Computed values

r2SCAN meta-GGA gives the P_Te defect in AuSbTe (C2/c) (substituted fraction x = 1/12) a unit-cell parameter a of 11.99 Å, a cell length b of 4.735 Å, a cell length c of 12.51 Å, a ⟨d⟩ from the doped site to its 6 NNs of 3.081 Å and a relative change in volume per atom of -1.581 %. DFT (PBEsol) gives a (10-11) film of Ta2W3Mo2 (about 11 Å thick (on the ordered crystal's own axes)) a unit-cell parameter a of 4.487 Å, a cell length b of 13.12 Å, a nearest-neighbor distance averaged over all atoms of 2.643 Å and a distance between the outermost atomic planes of 10.43 Å. r2SCAN meta-GGA predicts that Mo substituting for Cd in CdAs2 (I4122) (1 in 16) has a unit-cell parameter a of 8.049 Å, a cell length c of 4.699 Å, a ⟨d⟩ from the doped site to its 4 NNs of 2.653 Å and a relative change in volume per atom of -0.276 %. r2SCAN meta-GGA gives the Ta_Ni defect in ilmenite NiTiO3 (substituted fraction x = 1/8) (remark: not the ground state) a unit-cell parameter a of 5.047 Å, a cell length c of 13.88 Å, a ⟨d⟩ from the doped site to its 6 NNs of 2.003 Å and a relative change in volume per atom of 1.997 %. HSE06 hybrid DFT gives the Se_Cl defect (site 2 of 2) in Na2CaPbCl6 (R3) (substituted fraction x = 1/18) a unit-cell parameter a of 7.154 Å, a cell length c of 19.21 Å, a ⟨d⟩ from the doped site to its 4 NNs of 3.021 Å and a relative change in volume per atom of 1.397 %. r2SCAN meta-GGA predicts that La substituting for Ba in Ba2RuN2 (I4/mmm) (1 in 10) has a unit-cell parameter a of 4.147 Å, a cell length c of 12.87 Å, a ⟨d⟩ from the doped site to its 5 NNs of 2.624 Å and a relative change in volume per atom of -2.465 %. r2SCAN meta-GGA predicts that the Zr_Y defect in YWB4 (Pbam) (substituted fraction x = 1/8) has a unit-cell parameter a of 6.009 Å, a cell length b of 11.62 Å, a cell length c of 3.609 Å, a ⟨d⟩ from the doped site to its 18 NNs of 2.816 Å and a relative change in volume per atom of -0.896 %. r2SCAN meta-GGA gives the Au_Pd defect (site 2 of 3) in Ca4Pd3Sb8 (P-4m2) (substituted fraction x = 1/6) a unit-cell parameter a of 4.475 Å, a cell length c of 19.55 Å, a ⟨d⟩ from the doped site to its 4 NNs of 2.765 Å and a relative change in volume per atom of -0.014 %. DFT (PBEsol) predicts that the Mg_Zn defect (site 1 of 5) in HgZn5S4Se2 (P1) (substituted fraction x = 1/10) has a unit-cell parameter a of 3.906 Å, a cell length b of 6.457 Å, a cell length c of 10.40 Å, a ⟨d⟩ from the doped site to its 4 NNs of 2.454 Å and a relative change in volume per atom of 1.379 %. DFT (PBEsol) gives the Ru_Rh defect in EuRhAl4Si2 (P4/mmm) (substituted fraction x = 1/4) a unit-cell parameter a of 4.139 Å, a cell length c of 8.223 Å, a ⟨d⟩ from the doped site to its 8 NNs of 2.480 Å and a relative change in volume per atom of 0.106 %. HSE06 hybrid DFT predicts that the Te_Cl defect (site 1 of 2) in KNa2YCl6 (R3) (substituted fraction x = 1/18) has a unit-cell parameter a of 7.222 Å, a cell length c of 19.75 Å, a ⟨d⟩ from the doped site to its 4 NNs of 3.230 Å and a relative change in volume per atom of 3.157 %. r2SCAN meta-GGA predicts that InAl3P4 (R3m) has a unit-cell parameter a of 3.945 Å and a cell length c of 38.75 Å. r2SCAN meta-GGA predicts that In3GaPAs3 (P3m1) has a unit-cell parameter a of 8.392 Å and a cell length c of 13.83 Å. r2SCAN meta-GGA predicts that the Cr_Ta defect in double perovskite Sr2AlTaO6 (Fm-3m) (substituted fraction x = 1/4) has a unit-cell parameter a of 7.745 Å, a ⟨d⟩ from the doped site to its 6 NNs of 1.898 Å and a relative change in volume per atom of -1.864 %. r2SCAN meta-GGA gives the In_Ge defect (4-fold site) in Sr2MgAu4Ge3 (C222) (substituted fraction x = 1/9) a unit-cell parameter a of 6.341 Å, a cell length b of 6.350 Å, a cell length c of 10.96 Å, a ⟨d⟩ from the doped site to its 4 NNs of 2.798 Å and a relative change in volume per atom of 1.466 %. r2SCAN meta-GGA predicts that HfNi4Ga3 (P4/mmm) has a unit-cell parameter a of 4.163 Å, a calculated density of 10.05 g/cc, a nearest-neighbor distance averaged over all atoms of 2.529 Å and an avg. distance from Ni to its 14 NNs of 2.726 Å.